First-principles data

## Ag₃In₄ (#139), (001)-plane biaxial strain: +1.5%
DFT (LDA) results
out-of-plane strain normal to (001): -1.704 %